rev-vdW-DF2 gives the (11-20) rhombohedral NiPdSi4 surface [#166] (5.9 Å film) a work function of 5.06 eV.
SevenNet-0 (machine-learned potential) gives a 2D form of Bi3S4Sb3Se5 an energy of mixing from BiSbS3 and BiSbSe3 as such sheets of -0.051 meV/atom.
PET-MAD-S 1.6 (machine-learned potential) gives cubic ThY3 [#221] a transverse speed of sound in a polycrystal of 1.707 km/s and an elastic Debye temperature of 177.3 K.
DFT-PBE predicts that cubic AuSbTa6 [#200] (remark: doubtful) has a density of states within about 0.4 eV of the Fermi level of 1.099 states/eV per atom.
DFT-PBEsol gives a neutral Ta-on-Nb antisite (site 1 of 3) in TaNb3Sb4 [Pmm2] (32-atom cell) a mean outward shift of the defect site's first shell of neighbours of 0.001 Å and a largest shift of a host atom of 0.005 Å.
DFT-PBE predicts that triclinic HfN8PbSi4 [#1] has a density of 6.297 g/cm³, a mean distance to the nearest neighbour of 1.783 Å, a lattice constant a of 5.825 Å, a lattice constant b of 5.857 Å, a lattice constant c of 5.911 Å and a mean distance from Pb to its 4 nearest neighbours of 2.143 Å.
PBE+D4 gives a sheet of ZnSiCS [R3m] (1 layer) (remark: doubtful) a work function of 3.76 eV.
HSE06+D3(BJ) gives the (11-20) trigonal Cd2SSe surface [#156] (8.6 Å film) a theoretical smallest direct gap of 2.616 eV.
SevenNet-0 (machine-learned potential) gives trigonal Fe2Ni9Pt [#164] an elastic constant C44 of 50.92 GPa, a Poisson's ratio (Hill average) of 0.370, a longitudinal speed of sound in a polycrystal of 5.325 km/s, a transverse speed of sound in a polycrystal of 2.420 km/s and an elastic Debye temperature of 361.5 K.
PET-OMat-S (machine-learned potential) predicts that the (11-20) CuPt-ordered AsIn2P surface (4.2 Å film) has a surface energy of 0.41 J/m².
DFT-PBE predicts that the (110) tetragonal NbRu2Ti surface [#123] (4.4 Å film) has a work function of 4.29 eV.
DFT (LDA) predicts that As substituting for Se in ZrSn2S5Se [P3m1] (1 in 4) (remark: doubtful: the moment doesn't fit the electron count, so bands are partly filled on this k-mesh) has a net spin moment of the cell of 0.778 μB and a largest spin moment on one atom of 0.324 μB.
SCAN gives a neutral Se interstitial in monoclinic dipotassium triselenide [#9] (30-atom cell) a theoretical widest gap near the Fermi level of 0.989 eV and a theoretical gap between filled and empty levels of 0.989 eV.
BLYP gives the (001) monoclinic BN2Sc surface [#12] (9.9 Å film) a density of states within about 0.2 eV of the Fermi level of 0.128 states/eV per atom.
DFT (LDA) predicts that a 2D form of rhombohedral HfO3Sn [#148] (1 layer) has an electron affinity of 2.27 eV.
DFT-PBE predicts that the (100) rutile tin(IV) oxide surface [#136] (12.1 Å film) has a mean distance to the nearest neighbour of 2.058 Å, a distance between the film's outermost nuclei of 11.80 Å and a shortest distance between two atoms of 2.021 Å.
SCAN predicts that the (100) monoclinic AlAs3In4P2 surface [#5] (18.7 Å film) (remark: doubtful: it includes the strain energy of another functional's geometry) has a surface energy of 0.93 J/m².
PET-OMAD-S (machine-learned potential) predicts that orthorhombic Al3As5GaIn [#44] has a volume of 23.9 Å³ per atom.
DFT-PBE gives the (010) monoclinic Al6AsP4Sb surface [#8] (17.9 Å film) an electron affinity of 4.38 eV.
DFT-PBEsol gives a neutral missing Si atom (next to 9 Si, 3 Ti and 2 W) in orthorhombic Si4TiW [#22] (36-atom cell) a density of states within about 0.4 eV of the Fermi level of 0.337 states/eV per atom.
DFT-r2SCAN predicts that a Sn-on-Sb substitution in trigonal BInNSb [#156] (under -1.2% of biaxial strain in the (0001) plane (on the ordered crystal's own axes), 1 in 9) has a density of states within about 0.4 eV of the Fermi level of 0.129 states/eV per atom.
DFT-PBE predicts that C substituting for N (site 1 of 3) in GaAl5N6 [P31m] (1 in 18) has a lattice constant a of 5.468 Å, a lattice constant c of 5.058 Å, a mean distance from the doped site to its 4 nearest neighbours of 1.970 Å and a change in volume per atom of 0.958 %.
r2SCAN+D3(BJ)-ATM gives a neutral missing N atom (next to 6 Sc) in rhombohedral AlN4Sc3 [#166] (32-atom cell) (remark: doubtful) a theoretical widest gap near the Fermi level of 0.328 eV.
DFT-PBE predicts that the (110) surface of NbZrCN [P4/mmm] (9.0 Å film) (remark: doubtful: it includes the strain energy of another functional's geometry) has a surface energy of 1.35 J/m².
DFT-PBEsol predicts that the (100) orthorhombic HfO4V surface [#65] (6.5 Å film) has a mean distance to the nearest neighbour of 1.872 Å, a distance between the film's outermost nuclei of 6.311 Å and a shortest distance between two atoms of 1.715 Å.
DFT-PBE gives monoclinic Co2FePt3 [#12] a magnetic moment of 1.32 μB per atom.
PET-MAD-S 1.6 (machine-learned potential) gives trigonal AuBiCuSn [#156] an elastic constant C44 of 25.84 GPa.
DFT-PBE predicts that a N-on-C substitution in 211 MAX phase AlCNb2 (1 in 8) has a density of states within about 0.4 eV of the Fermi level of 0.361 states/eV per atom.
DFT (LDA) gives the (010) orthorhombic cadmium monoantimonide surface [#61] (8.3 Å film) an electron affinity of 4.01 eV.
DFT-r2SCAN gives PtPd3Si3Ge [Cc] a formation energy of -0.53 eV per atom.
DFT-PBE gives the (110) Heusler Ag2LiSn surface (9.3 Å film) (remark: doubtful: it includes the strain energy of another functional's geometry) a surface energy of 0.56 J/m².
DFT-r2SCAN predicts that the (11-20) rhombohedral CHfNNb surface [#160] (6.4 Å film) (remark: doubtful: it includes the strain energy of another functional's geometry) has a surface energy of 3.11 J/m².